Simulation summary

When an Y-on-Zr substitution next to an Y-on-Zr substitution in monoclinic zirconia in P21/c (charge -1, spin 1/2, about C1 symmetry, nucleus: Zr with 7 O at 2.06 to 2.24 Å, 2.12 Å from the atom with the most spin) is calculated with HSE (remark: this charge is never the stable one; the isotropic part is numerically unsure by about 3 MHz; the isotropic part lacks core polarization), the ⁹¹Zr isotropic hyperfine coupling constant is 12.4 MHz.
We ran r2SCAN+rVV10 on a free-standing 6-cation-layer film of hexagonal P-3m1 La2O3 with (01-11) faces (per face, 3 O removed and 2 N added, repeated 1 times, per 55 Å² cell, 2×1 periodicity, orientation indexed to a = 3.9 Å, b = 3.9 Å, c = 6.1 Å) (remark: not checked against measurements) and found that its cation Bader charge averaged over cation layer 1 on both sides (layer 1 = outermost) is 1.94 e, its cation Bader charge averaged over cation layer 2 on both sides (layer 1 = outermost) is 2.04 e and its cation Bader charge averaged over cation layer 3 on both sides (layer 1 = outermost) is 2.07 e.
We ran LDA on WS2, 6 layers, AbA/CaC/BcB/CaC/AbA/BcB stacking (bottom-up stacking notation, uppercase anions) (remark: not checked against measurements) and found that its atom-averaged electrostatic potential of layer 2 minus that of layer 1 (counting from the bottom) is 91.3 mV, its atom-averaged electrostatic potential of layer 3 minus that of layer 2 (counting from the bottom) is 78.0 mV, its atom-averaged electrostatic potential of layer 4 minus that of layer 3 (counting from the bottom) is -77.9 mV, its atom-averaged electrostatic potential of layer 5 minus that of layer 4 (counting from the bottom) is -78.6 mV and its atom-averaged electrostatic potential of layer 6 minus that of layer 5 (counting from the bottom) is -91.4 mV.
When interstitial La in a bond-switching model of normal-density amorphous SiO2 (net charge +3, Fermi energy at midgap, cell average over ground-state sites) is calculated with PBEsol on r2SCAN geometries (remark: not checked against measurements; the glass is a bond-switching model), the insertion energy relative to bulk La is 0.48 eV and the incorporation energy relative to an isolated La atom is -4.26 eV.
When an unsupported nanowire of diameter 0.65 nm with its axis along [0001], made of Ta2N (ditantalum nitride) in P-3m1 (wire stoichiometry Ta8N4, 12 atoms in the 1D unit cell) is calculated with r²SCAN (remark: this method missed its lab check on elements' work functions; magnetic here, unlike the bulk, perhaps spuriously), the work function is 3.74 eV.
We ran PBEsol ΔSCF on r2SCAN geometries on a Be-on-Si substitution next to a F-on-C substitution in 4H-silicon carbide (4H polytype, charge -1, on the C site with 4 Si at 1.89 Å and the Si site with 4 C at 1.89 to 1.90 Å, atom: F with 1 Si at 1.67 Å and 1 Be at 1.93 Å, part of the defect) (remark: such values missed their lab check, which had only other elements) and found that its F 1s core-level shift with respect to F_C in the +1 charge state is -1.72 eV.
When an Al-on-Ge substitution next to a Si-on-Ge substitution in hexagonal germanium dioxide (charge +1, spin 1, about C1 symmetry, nucleus: Si with 4 O at 1.60 to 1.70 Å, part of the defect, 4.53 Å from the atom with the most spin) is calculated with r2SCAN on HSE06 geometries, the ∫(ρ↑ − ρ↓) dV over the atom's Voronoi cell is -0.016 electrons.
We ran r2SCAN+rVV10 on a bilayer of GaSe-type In2SSe (Se-In-In-S from the bottom) on GaSe-type In2SSe (S-In-In-Se from the bottom) midway between AbbA BccB and AbbA CaaC stacking (bottom-up stacking notation, uppercase anions) (remark: not checked against measurements) and found that its E_rel (reference: AbbA BccB stacking) is 16.67 meV per unit cell and its interlayer separation measured between the facing planes of atoms is 3.282 Å.
When the aqueous cleavage of the In-N bond of In(NH2)2(NH3)-NHIn(NH2)2(NH3) (a cluster model of InN) by HF with H3O⁺ (3 further explicit waters, etchant at 1 mol/L, its parts already together, a path on which the metal first binds the new group) is calculated with PBE0-D3(BJ)/SMD//B3LYP-D4 (remark: this method missed its lab check; the metal has fewer neighbors than in many solids, so may react far more easily than its film; the metal may hold too few waters; ωB97M-V's barriers on metals are below measured ones; forms with a further bridge, which can be much lower, were left out), the effective activation Gibbs energy at 25 °C (maximum rise above the lowest preceding minimum, reactants included) is 79.5 kJ/mol and the log10(k_Eyring/s⁻¹) per bond at 25 °C with 1 mol/L pre-associated etchant is -1.1.
When MgZnO2 (Pmc21) with Ga on 12.5% of the Mg sites (2.6×10²¹ cm⁻³) (ordered alloy, periodic array of neutral dopants, at the undoped r2SCAN lattice, no spin-orbit coupling) is calculated with r²SCAN (remark: not checked against measurements), the no. of mobile electrons per dopant atom is 1.
When a single V adatom on clean NiSi(010) (Pnma setting with b as the shortest axis) is calculated with RPBE (remark: the same calculation in r2SCAN+rVV10 missed its lab check on metal adatoms; the adatom is metastable, as it's lower once it enters or rearranges the surface; probably depends on the cell's size; functionals disagree on its spin; the thin slab distorts; the surface is metastable, as it has a lower form), the adsorption energy referenced to the isolated gas-phase atom (negative if bound) is -4.667 eV.
We ran RPBE on rescaled rev-vdW-DF2 geometries on atomic fluorine incorporated interstitially just below the (111)-oriented Mo surface (fluorine overlayer of 5.8 atoms/nm² (3 per cell), most loosely bound atom at its most stable interstitial site 2.15–4.3 Å deep, others left adsorbed) (remark: the same calculation in rev-vdW-DF2 missed its lab check on pure metals; reference state: metastable, as a structure with another adatom moved lies lower) and found that its energy relative to adsorbed F is 5.60 eV.
We ran r²SCAN on Si substituting for Ga at the P core of the Lomer edge dislocation in GaP (gallium phosphide) in F-43m (Burgers vector 1/2⟨110⟩, line along ⟨110⟩, glide plane (001), core structure: 5/7 ring, one defect per 15.4 Å of line) (remark: this method missed its lab check in Si; includes the potential of a charged line, which depends on the cell; the crystal between the cell's cores is strongly sheared) and found that its defect–dislocation binding energy at EF = EV + 0.34 eV, positive for attraction is 0.27 eV and its defect–dislocation binding energy at EF = EV + 1.14 eV, positive for attraction is 0.27 eV.
When vacancy-mediated migration of Sb in HfC (hafnium carbide) in Fm-3m (on the Hf sublattice, in a pair with one Hf vacancy) is calculated with optB86b-vdW on r2SCAN geometries (remark: not checked against measurements), the binding energy of the solute–vacancy pair (positive values mean binding) is 2.27 eV.
When an ordered monolayer of the thiol C6H6S (R-SH → RS* + ½ H2, R = phenyl) on adsorbate-free Ti(0001) surface (surface density 3.85 molecules per nm², 2 in each cell) is calculated with r2SCAN+rVV10 on rev-vdW-DF2 geometries (remark: this kind of calculation missed its lab check; r2SCAN+rVV10's magnetism here may be an artefact; such changes were mostly too negative; a ring has leant over, and binds through its carbons; a packing with broken molecules is lower, so the layer may not last; without spin, though the layer may be magnetic), the Φ_coated − Φ_uncoated is -1.71 eV.
When ZnEt2 adsorbed on graphite(0001) (molecular adsorption, coverage 0.77 nm⁻²) is calculated with r2SCAN+rVV10 (remark: not checked against measurements), the adsorbate binding energy Eb (more negative = stronger binding) is -0.56 eV.
When polar orthorhombic (Pca21) ZrO2 with Ga on 6.25% of the cation sites and compensating vacancies on 1.56% of the O sites ((001) film at +3% biaxial strain, one quasi-random Zr30Ga2O63 cell, uniform polarization reversal with oxygen crossing the cation planes, through Pbcm) is calculated with r2SCAN+rVV10 (remark: the polar phase is strongly distorted), the volume per cation at the transition state is 34.01 Å^3 and the calculated bandgap energy (at the transition state) is 3.37 eV.
When the gas-phase oxidative addition of HI to IrCl(CO)2 to form IrHClI(CO)2 is calculated with PW6B95-D3(BJ)//ωB97X-D3(BJ) (remark: the same calculation in ωB97M-V missed its lab check on transition metals' reaction enthalpies), the 298 K reaction enthalpy is -119.6 kJ/mol.
When Bi on a lattice site next to a native Si interstitial in diamond cubic silicon in Fd-3m (charge 0, spin 1/2, about Cs symmetry, nucleus: Si with 3 Si at 2.29 to 2.34 Å and 1 Bi at 2.53 Å, part of the defect, 2.53 Å from the atom with the most spin) is calculated with PBEsol on HSE06 geometries, the ∫(ρ↑ − ρ↓) dV over the atom's Voronoi cell is 0.009 electrons.
We ran optB88-vdW//rev-vdW-DF2 on the reaction Al(CH3)2ClF* → Al(CH3)ClF* + CH3* on Al/Ru-terminated RuAl(110) (remark: this method puts whole depositions too far uphill; an adsorbate has partly split) and found that its surface reaction energy ΔE, each adsorbate in its own cell is -0.62 eV.
We ran LAK on r2SCAN geometries on an O atom (bonded to 2 In, 1 Ga and 1 Zn at 1.88 to 2.20 Å) in amorphous InGaZnO_x (In/Ga/Zn molar ratio 4/1/1) (melt-quench model no. 7, without defects) (remark: such values missed their lab check; a learned potential made the glass) and found that its ¹⁷O NMR quadrupolar coupling parameter C_Q is -1.86 MHz.
We ran HSE on V_O + H near the interface of a-La2O3 on a-SiO2 (at a depth of 0.5 Å in amorphous La2O3 from interface 1) (remark: one site in one model; shallow levels aren't counted; the passivant doesn't stay bonded at the defect; a nearby site is lower; a lower state of another sort isn't counted; includes a wider rearrangement of the stack) and found that its thermodynamically stable charge state with EF at the valence band maximum of amorphous La2O3 is 3 e and its stable charge q with the Fermi energy at the amorphous La2O3 conduction-band edge is -1 e.
We ran rev-vdW-DF2 on H absorbed interstitially just under the Sc-terminated ScSi(010) surface (axes c < a < b, the most weakly bound atom of an adsorbed layer of 10.3 H atoms/nm² (6 per cell), with the others left on the surface, most stable site up to 2.15 Å deep) and found that its maximum host displacement Δr_max due to all H atoms in the cell is 0.30 Å and its host-lattice strain energy per cell due to all H atoms is 0.89 eV.
We ran r²SCAN on an O atom (bonded to 3 Ga; 2.63 Å from the defect) at an O vacancy holding one H (charge +1; as H on metal; the missing O was bonded to 3 Ga; nearest metals Ga at 1.7 Å, Ga at 1.9 Å, Ga at 2.3 Å, Ga at 3.0 Å and Ga at 3.7 Å) in Ga2O3 (amorphous) (remark: such values missed their lab check; a learned potential made the glass) and found that its ¹⁷O NMR quadrupolar coupling parameter C_Q is 5.83 MHz and its electric-field-gradient (EFG) asymmetry η is 0.57.
When adsorbed cyclo[CH(SiI2)CHCHCHCH] → adsorbed cyclopentadienyl + adsorbed SiI2 on MoSi2(110) in its tetragonal form, Mo/Si-terminated is calculated with optB88-vdW//rev-vdW-DF2 (remark: the same calculation in rev-vdW-DF2 missed its lab check), the forward barrier Ea,fwd, referenced to the adsorbed reactant is 0.87 eV.
We ran r2SCAN-D4//ωB97X-D3(BJ) on the gas-phase abstraction Ru(acac)3 + OH → Ru(CH3C(O)CHC(CH2)O)(acac)2 + H2O (acac: acetylacetonate) (remark: the same calculation in ωB97M-V missed its lab check on transition metals' reaction enthalpies) and found that its 298 K reaction enthalpy is -121.3 kJ/mol.
When the reaction ScBr2* + F* + SiBr4(g) → ScBr3* + SiFBr3(g) at a top Sc atom (originally bonded to 6 F) on hexacoordinate site on the (100) face of ScF3 (1.62 nm^2 surface supercell) is calculated with HSE06-D3(BJ)//r2SCAN+rVV10 (remark: not checked against measurements; a state may be metastable), the ligand-uptake reaction energy is 0.27 eV.
We ran r2SCAN+rVV10 on the reaction OH* + N2H4 → NHNH2* + H2O (surface group's replacement) on hydroxylated wurtzite ZnO(0001), with 5.6 bridging OH per nm² (1.08 nm² cell) (remark: a more strongly bound state lies off this path; the polar slab has an unscreened field) and found that its change in activation energy on including ZPE, with the adsorbed state as the initial state is -0.08 eV and its ΔZPE_ads before reaction is 0.04 eV.
When an O atom (of a hydroxyl; neighbours Zn at 1.93 Å (which has 4 O), In at 2.22 Å (7 O); H at 0.965 Å; 0.97 Å from the defect) at interstitial H (charge -1; as a hydroxyl; nearest metals Zn at 2.5 Å, In at 2.6 Å, Zn at 2.9 Å, In at 2.9 Å and Zn at 3.4 Å) in amorphous In-Ga-Zn oxide (In:Ga:Zn = 1:1:4) is calculated with HSE06 ΔSCF on r2SCAN geometries (remark: a learned potential made the glass; metals trap two of the electrons, and in HSE06 such forms are almost never as stable as charge +1; includes a lasting rearrangement of the glass; without the cell's charged background, about 0.2 eV higher per unit of positive charge), the ΔEB(O 1s) with respect to the pristine-film O average is 1.25 eV.
We ran r2SCAN with semicore states on an O atom (bonded to 2 Ga and 2 Zn at 1.91 to 2.16 Å) in amorphous In-Ga-Zn oxide (In:Ga:Zn = 2:1:2) (defect-free, quenched sample 7) (remark: such values missed their lab check; a learned potential made the glass) and found that its ¹⁷O NMR quadrupolar coupling parameter C_Q is 1.66 MHz.
We ran r²SCAN on a Ga atom (bonded to 4 O; 3.14 Å from the defect) at an O vacancy (charge +2; the missing O was bonded to 1 In, 2 Ga and 1 Zn; nearest metals In at 2.3 Å, Zn at 2.4 Å, Ga at 2.6 Å, Ga at 2.7 Å and Ga at 3.1 Å) in amorphous InGaZnO_x (In/Ga/Zn molar ratio 3/2/1) (remark: not checked against measurements; a learned potential made the glass; without the cell's charged background, about 0.2 eV higher per unit of positive charge; with the core hole its sign may differ) and found that its initial-state Ga 1s core-level binding energy shift relative to the Ga average in the defect-free film is -0.10 eV and its initial-state chemical shift of the Ga 1s XPS binding energy from the same atom's defect-free value is -0.12 eV.
When the acid hydrolysis of the Ge-H bond of Ge(SiH3)3-H (a cluster model of SiGe) with H3O⁺ in aqueous solution (1 M etchant, +3 explicit H2O, direct reaction, no adduct formed) is calculated with ωB97M-V/SMD//B3LYP-D4 (remark: this method missed its lab check), the free energy of the pre-reaction complex with respect to the isolated reactants at 25 °C is 34.8 kJ/mol, the activation free energy ΔG‡ for Ge–H scission with Ge–O bond formation and H transfer at 25 °C (referenced to infinitely separated reactants) is 151.1 kJ/mol and the Gibbs free energy change from the separated reactants to the product complex at 25 °C is 43.8 kJ/mol.